Calculated properties

With DFT (r2SCAN), we obtain for Si on the O site (SiO) in β-gallium oxide (threefold-coordinated O site with two tetrahedral Ga neighbors, neutral charge state, Si relaxed off-center) a smallest eigenvalue of the on-site force-constant matrix of Si of 21.0 eV/Å², a middle eigenvalue of the on-site force-constant matrix of Si of 21.9 eV/Å² and an on-site IFC of Si (stiffest axis) of 26.2 eV/Å².

Calculations on interstitial Ni in a-SiCN:H with 21 at.% H (midgap Fermi level) with PBEsol on r2SCAN geometries (remark: not checked against measurements; the glass is a bond-switching model; the guest binds to a flaw of the glass in some cells) yield a q of the most stable charge state of 0.00 e.

With r2SCAN with half a core hole, we obtain for an O atom (neighbours Ga at 1.86 Å (which has 4 O), In at 2.19 Å (6 O), In at 2.36 Å (6 O), In at 2.54 Å (6 O)) in amorphous In-Ga-Zn-O (In:Ga:Zn = 3:2:1) (undefected host, quenched structure no. 8, broadening width 1 eV, energies corrected to reproduce the experimental peak in ZnO) (remark: such values missed their lab check; a learned potential made the glass) an O K-edge absorption onset at a cross section of 0.25 Mb of 531.55 eV, an intensity-weighted mean energy of the O K-edge absorption (528–548 eV) of 538.44 eV, an energy position of peak 1 of 3 in the O K-edge X-ray absorption near-edge structure of 533.9 eV, an energy of the 2nd of 3 maxima in the oxygen K-edge X-ray absorption spectrum of 536.6 eV and an O K-edge XANES peak position (peak 3 of 3) of 544.7 eV.

With rev-vdW-DF2, we obtain for Ru(acac)2(CO) adsorbed on Al/Ru-terminated RuAl(110) (acac: acetylacetonate) a net charge of the adsorbed species by Bader analysis of -2.53 e, a ΔWF on adsorption, 1.77 nm² per adsorbate of -0.66 eV and a highest adsorbate normal-mode frequency (harmonic approximation) of 3039 1/cm.

With DFT (r2SCAN), we obtain for Pd migration along the fcc Rh Σ11 (113)[1-10] symmetric tilt GB (remark: this method missed its lab check) an Arrhenius activation energy for diffusion along [1-10], including any point-defect formation term of 2.42 eV, an Arrhenius activation energy for diffusion along [33-2], including any point-defect formation term of 3.34 eV, an activation energy in the easiest direction minus the bulk value of -1.15 eV and a minimum Qgb plus segregation energy, relative to lattice diffusion of -1.31 eV.

With r2SCAN+rVV10, we obtain for the ligand transfer F* + Sn(acac)2 → acac* + SnF(acac), which hands acac to a top Al atom (originally bonded to 5 F) on amorphous AlF3 (1.39 nm² cell) (remark: one site of one small amorphous model) a ZPE correction to E_ads before reaction of 0.01 eV and a ΔZPE of reaction (separated reactants → separated products) of -0.01 eV.

Calculations on an O atom (bonded to 1 Ga and 2 Zn; 3.15 Å from the defect) at an O vacancy holding one H (charge +1; as H on metal; the missing O was bonded to 1 Ga and 2 Zn; nearest metals Ga at 1.8 Å, Zn at 1.9 Å, Zn at 2.4 Å, Zn at 3.3 Å and Zn at 3.4 Å) in non-crystalline Ga-Zn oxide of metal composition Ga:Zn = 1:2 with DFT (r2SCAN) (remark: not checked against measurements; a learned potential made the glass; without the cell's charged background, about 0.2 eV higher per unit of positive charge; with the core hole its sign may differ) yield an initial-state oxygen 1s core-electron binding energy minus its mean value in the film without defects of 0.43 eV and an initial-state ΔBE(O 1s) vs. the same atom without the defect of 0.33 eV.

With DFT (r2SCAN), we obtain for N on the O site paired with Si on the Al site (NO–SiAl) in theta-alumina (lowest-energy configuration for each charge state) (remark: the pair may not be bound; one charge would lose its carrier to a band; not checked against measurements) a double donor level (1+/2+) above Ev of -0.57 eV, a pressure coefficient of the (+2/+1) transition level relative to the valence band maximum of -14 meV/GPa and a pressure derivative of the (+2/+1) level depth below the conduction-band minimum of 59 meV/GPa.